{"formula": "C1 N2 Ti6 Zr3", "sg": "C2/m", "xc": "HSE03", "average DOS within approximately ±0.4 eV of the Fermi level [states/eV per atom]": 0.530}
{"formula": "MoNb5N6", "sg": "P-6m2", "xc": "BLYP", "average DOS within approximately ±0.4 eV of the Fermi level [states/eV per atom]": 0.296}
{"formula": "Co2 In1 Zr1", "sg": "Immm", "xc": "DFT (r2SCAN)", "average DOS within approximately ±0.4 eV of the Fermi level [states/eV per atom]": 0.763, "spin polarisation in the vicinity of the Fermi level [%]": -13.98, "Γ-point frequency of the computational cell's topmost phonon branch [cm^-1]": 228.8, "max. atomic spin moment ms [μ_B]": 0.925}
{"formula": "C2 Co3 Cr2 Fe1 Ga2", "sg": "Fmmm", "xc": "DFT-PBEsol", "average DOS within approximately ±0.4 eV of the Fermi level [states/eV per atom]": 0.800, "spin polarisation in the vicinity of the Fermi level [%]": -22.42, "GH [GPa]": 109.3, "modulus of elasticity (Hill average) [GPa]": 279.6, "Γ-point frequency of the computational cell's topmost phonon branch [cm^-1]": 779.5, "max. atomic spin moment ms [μ_B]": 1.472}
{"formula": "Si11 Sn3", "sg": "R3m", "case": "same cell size and shape as Ge3Si11", "xc": "DFT-PBEsol", "average DOS within approximately ±0.4 eV of the Fermi level [states/eV per atom]": 0.120}
{"formula": "InSb-IV", "sg": "Cmcm", "case": "+2.4% uniaxial strain along [001]", "xc": "DFT-PBEsol", "average DOS within approximately ±0.4 eV of the Fermi level [states/eV per atom]": 0.379, "uniaxial stress (tension positive) [GPa]": 1.008}
{"formula": "Al1 Ga2 Hg1 Y1", "sg": "F222", "xc": "DFT-PBEsol", "average DOS within approximately ±0.4 eV of the Fermi level [states/eV per atom]": 0.361, "Γ-point frequency of the computational cell's topmost phonon branch [cm^-1]": 291.6}
{"formula": "Bi1 Ni1 Te1", "sg": "P3m1", "xc": "revTPSS", "average DOS within approximately ±0.4 eV of the Fermi level [states/eV per atom]": 0.448}
{"formula": "PdPtGe2", "sg": "Pmn21", "xc": "rSCAN", "average DOS within approximately ±0.4 eV of the Fermi level [states/eV per atom]": 0.269}
{"formula": "Nb1 Ni2 Ta3 W6", "sg": "Immm", "case": "same cell size and shape as Ta3W6NbMo2", "xc": "DFT-PBEsol", "average DOS within approximately ±0.4 eV of the Fermi level [states/eV per atom]": 0.869}
{"formula": "Hf2 In3 Mg6 Zr1", "sg": "C2/m", "xc": "DFT (r2SCAN)", "average DOS within approximately ±0.4 eV of the Fermi level [states/eV per atom]": 0.414}
{"formula": "Ag1 Pd1", "sg": "P4/nmm", "case": "2/2 superlattice", "xc": "DFT (r2SCAN)", "average DOS within approximately ±0.4 eV of the Fermi level [states/eV per atom]": 0.675, "unscreened plasma energy averaged over polarisation directions [eV]": 6.317, "Drude ħω_p (ab-plane component) [eV]": 6.446, "c-axis unscreened plasma energy [eV]": 6.051, "direction-averaged resistivity scaling figure of merit (ρ0λ) [10⁻¹⁶ Ω m²]": 9.624, "in-plane ρλ product [10⁻¹⁶ Ω m²]": 8.676}
{"formula": "Au7 Pd2", "sg": "P-31m", "xc": "DFT (r2SCAN)", "average DOS within approximately ±0.4 eV of the Fermi level [states/eV per atom]": 0.350}
{"formula": "MgLaCuZn", "sg": "Imm2", "xc": "DFT (LDA)", "average DOS within approximately ±0.4 eV of the Fermi level [states/eV per atom]": 0.558}
{"formula": "Cu6 In1 Rh3 Sn2", "sg": "C2/m", "case": "+4.5% shear deformation between [010] and [100]", "xc": "DFT-PBEsol", "average DOS within approximately ±0.4 eV of the Fermi level [states/eV per atom]": 0.369, "elastic strain energy [meV/atom]": 6.494, "τ [GPa]": 3.293}
{"formula": "Al1 N1 Ti3", "sg": "P4/mbm", "case": "same cell size and shape as Ti3GaN", "xc": "DFT-PBEsol", "average DOS within approximately ±0.4 eV of the Fermi level [states/eV per atom]": 0.801}